First-principles data

We ran PBEsol on antiperovskite Sr3NSb (space group Pm-3m) and found that its wavenumber of the lowest-lying optical phonon at the Brillouin zone centre (negative if imaginary) is 76.55 1/cm.
When RuNiAl2 (space group P4/mmm) is calculated with PBEsol, the C13 is 126.9 GPa, the C33 is 331.8 GPa and the C44 is 120.5 GPa.
When LuScSi2O7 (space group C2) ((010) in-plane biaxial strain of -0.8%) is calculated with PBE, the effective mass of electrons is 2.42 mₑ.
When NiPdAs (space group P-62m) is calculated with PBE, the density of states within about 0.2 eV of the Fermi energy is 0.649 states/eV per atom.
When CsRbZrF6 (space group P3m1) is calculated with PET-MAD-S 1.6 (machine-learned potential), the formation enthalpy is -3.71 eV per atom.
We ran WC on ordered PbS0.5Se0.5 (space group P4/nmm) ((001) in-plane biaxial strain of +1.5%) and found that its effective mass of electrons is 0.13 mₑ.
We ran r2SCAN on AgAu2Sn (space group Pmm2) (uniaxial [010] strain of +2.4%) and found that its cell volume per atom is 19.1 Å3/atom.
When Ta2W3 (space group Fmmm) is calculated with PBEsol, the density of states within about 0.2 eV of the Fermi energy is 0.547 states/eV per atom.
We ran PBE on HfTiSi2O8 (space group P2) and found that its cell volume per atom is 10.8 Å3/atom.
When rock-salt lead(II) telluride (space group Fm-3m) is calculated with HSE06, the computed bandgap energy is 1.09 eV. When it is measured, the band gap is 0.31 eV (direct).
When dicobalt phosphide (Co2P) (space group Fm-3m) (in the Ir2P lattice) is calculated with optB86b-vdW, the Fermi-surface average of vF is 3.332 10⁵ m/s and the largest single-site spin moment (m_max) is 0.000 Bohr magnetons.
We ran PBEsol+D3(BJ) on AuSn2Bi2 (space group C222) and found that its computed bandgap energy is 0.00 eV.